First-principles data

KHfTe2 [R3m] by r²SCAN -> volume 31.2 Å³ per atom
alpha-Na2UO4, sheared by +4.5% between the [100] and [010] axes by HSE -> theoretical E_gap 3.85 eV
Ag3POS3 [Cm] by HSE -> theoretical E_gap 1.95 eV
MgZn2O3 [P3m1], +2.4% uniaxial strain along [11-20], other dimensions held by GGA-PBEsol -> energy relative to the unstrained structure 4.163 meV per atom, σ (uniaxial, tension positive) 4.649 GPa
hexagonal Zr4SnC2Sb [P-6m2, #187], under 3 GPa pressure by r²SCAN -> volume 17.7 Å³ per atom
triclinic C6H16Al2Cl4N2 [P-1, #2], under 1.5 GPa pressure by r2SCAN+D3(BJ) -> lowest zone-centre optic mode frequency (negative when imaginary) 60.92 cm^-1
rhombohedral Ba6MoWO12 [R-3, #148], ε_biax = -2% in the (10-10) plane by HSE -> theoretical min. direct gap 4.038 eV, direction-averaged in-plane stress σ_ip (positive for tension) -2.535 GPa
monoclinic Mn2Pt3Ni3 [Cm, #8] by r²SCAN (remark: not the ground state) -> density ρ 13.40 g/cc, mean nearest-neighbour (NN) spacing 2.550 Å, lattice parameter a 16.99 Å, unit-cell edge length b 2.724 Å, cell length c 4.682 Å, cell angle beta (conventional cell) 94.75 degrees